Calculated properties

compound; space group; case; theory; remark; result
barium lanthanum ruthenium oxide Ba2LaRuO6; R-3; +2% strain along the [11-20] axis, no transverse cell relaxation; PBEsol+DMFT; not the ground state; "largest long-lived d-shell local moment in the paramagnetic state 2.404 μ_B; max. d-shell μ_inst 2.711 μ_B"
Lu-Ir-Co-In compound LuIrCoIn; Imm2; -; PBEsol+DMFT; -; "largest long-lived d-shell local moment in the paramagnetic state 0.370 μ_B; max. d-shell μ_inst 1.490 μ_B; effective mass enhancement 1.777"
manganese silicide MnSi4; Im-3m; using the MnGe4 cell parameters; PBEsol+DMFT; -; "largest long-lived d-shell local moment in the paramagnetic state 1.502 μ_B; max. d-shell μ_inst 2.320 μ_B; effective mass enhancement 2.926"
W-Cu compound W4Cu; I4/m; -; PBEsol+DMFT; -; "largest long-lived d-shell local moment in the paramagnetic state 0.012 μ_B; max. d-shell μ_inst 0.491 μ_B; effective mass enhancement 1.002"